We ran optB88-vdW//rev-vdW-DF2 on the reaction MoH2Cp2* + O* → MoH2(Cp)* + cyclo[CH(O)CHCHCHCH]* on Mo(111) (remark: the same calculation in rev-vdW-DF2 missed its lab check; an adsorbate's ring lies on the surface, and has nearly left its metal; the barrier may be far too high, as the path may not begin at the reactant's lowest pose; DFT didn't follow the whole path) and found that its E_act vs. separately adsorbed reactants is 2.13 eV.
When the surface step Si2H6* + I* → SiH3SiH2* + HI* on the Si-terminated (112) surface of tetragonal MoSi2 with 5.6 pre-adsorbed I per nm² (1.24 nm² cell) is calculated with rev-vdW-DF2 (remark: this method missed its lab check on clean surfaces' barriers; the surface itself rearranges; the layer rearranges into a higher form than its reference, and a lower one may exist; the search may have missed a lower arrangement of the layer), the E_act vs. separately adsorbed reactants is 1.32 eV, the reverse activation energy relative to the separately adsorbed products is 0.84 eV and the transition-state destabilization relative to the clean surface, both energies referenced to the gas (positive = less stable) is 1.31 eV.
When the reaction Zr(N(CH3)2)3(Cp)* + H* → Zr(N(CH3)2)3* + CpH* on Si-terminated ZrSi2(021) (axes c < a < b) is calculated with r2SCAN+rVV10//rev-vdW-DF2 (remark: the same calculation in rev-vdW-DF2 missed its lab check; a much lower path may exist; only an estimate, as no saddle converged), the E_act vs. separately adsorbed reactants is 2.07 eV.
When the reaction CH2* + O* → CH* + OH* on the Ir(100) surface is calculated with optB88-vdW//rev-vdW-DF2 (remark: the same calculation in rev-vdW-DF2 missed its lab check; a lower minimum lies just before the saddle), the E_act vs. separately adsorbed reactants is 0.59 eV.
When the reaction Rh(EtCp)(cod)* + O* → Rh(EtCp)* + cyclo[CH(O)CH2CH2CHCHCH2CH2CH]* on Rh(100) (cod: 1,5-cyclooctadiene) is calculated with rev-vdW-DF2 (remark: this method missed its lab check; an adsorbed state has a lower form, perhaps behind a barrier; only an estimate, as no saddle converged), the E_act vs. separately adsorbed reactants is 3.50 eV.
We ran optB88-vdW//rev-vdW-DF2 on the reaction SiI* + H* → HI* + Si* on Si-terminated HfSi(210) (axes b < c < a) (remark: the same calculation in rev-vdW-DF2 missed its lab check; the path's real top is probably higher; only an estimate, as no saddle converged) and found that its E_act vs. separately adsorbed reactants is 1.23 eV.
We ran rev-vdW-DF2 on *MoCl4 + *SiH3 → *MoCl3 + *SiH3Cl on Si-terminated Mo5Si3(110) (remark: this method missed its lab check; a bond is so stretched that an adsorbate may be little more than its pieces; the barrier may be far too high, as the path may not begin at the reactant's lowest pose; the path may not begin at the reactant's pose) and found that its E_act vs. separately adsorbed reactants is 1.38 eV.
When the reaction HI* + O* → OH* + I* on Co/Si-terminated CoSi2(110) is calculated with optB88-vdW//rev-vdW-DF2 (remark: the same calculation in rev-vdW-DF2 missed its lab check; a lower minimum lies just before the saddle; the top lies below the separated reactants or products), the E_act vs. separately adsorbed reactants is -0.08 eV.
We ran rev-vdW-DF2 on the reaction Ni(tmeda)Cl2* + H* → Ni(tmeda)Cl* + HCl* on Al/Ni-terminated NiAl(110) precovered with 11.0 H per nm² (1.64 nm² cell, tmeda: tetramethylethylenediamine) (remark: this method missed its lab check on clean surfaces' barriers) and found that its E_act vs. separately adsorbed reactants is 1.25 eV.
When the reaction H2* + F* → HF* + H* on Hf/N-terminated HfN(100) is calculated with RPBE//rev-vdW-DF2 (remark: freeing the products takes more than this barrier; only an estimate, as no saddle converged; a reactant or product has no intact minimum), the E_act vs. separately adsorbed reactants is 1.47 eV.
We ran RPBE//rev-vdW-DF2 on the reaction Ru(cymene)(chd)* + O* → Ru(cyclo[C(C(CH3)2)CHCHC(CH3)CHCH])(chd)* + OH* on Ru(0001) precovered with 5.0 O per nm² (1.59 nm² cell, chd: 1,3-cyclohexadiene, cymene: p-cymene) and found that its E_act vs. separately adsorbed reactants is 2.52 eV.
We ran optB88-vdW//rev-vdW-DF2 on the surface step AlH3* + CuI* → AlH3I* + Cu* on the Al/Cu-terminated (101) surface of θ-CuAl2 (remark: the same calculation in rev-vdW-DF2 missed its lab check; further bonds break past the saddle) and found that its E_act vs. separately adsorbed reactants is 0.29 eV.
When the reaction Zr(CH3)CpCl2* + H* → ZrCpCl2* + CH4* on Al-terminated D023-ZrAl3(110) is calculated with RPBE//rev-vdW-DF2, the E_act vs. separately adsorbed reactants is 0.75 eV.
We ran r2SCAN+rVV10//rev-vdW-DF2 on the reaction TiCpCl3* + Si* → TiCpCl2* + SiCl* on Si/Ti-terminated C54-TiSi2(131) (axes a < b < c) (remark: the same calculation in rev-vdW-DF2 missed its lab check; the barrier may be too low, as DFT didn't follow the whole path) and found that its E_act vs. separately adsorbed reactants is 0.69 eV.
When the elementary step cyclo[C(CO)CHCHCHCH]* + O* -> cyclo[C(CO)CCHCHCH]* + OH* on the Pt(111) surface is calculated with RPBE//rev-vdW-DF2, the E_act vs. separately adsorbed reactants is 1.47 eV.
When the reaction Mo((CH3)3CNH)((CH3)3CN)N* + H* → Mo((CH3)3CN)N* + (CH3)3CNH2* on Mo/N-terminated β-Mo2N(001) is calculated with rev-vdW-DF2 (remark: this method missed its lab check; the barrier may be far too high, as the path may not begin at the reactant's lowest pose; only an estimate, as no saddle converged), the E_act vs. separately adsorbed reactants is 1.96 eV.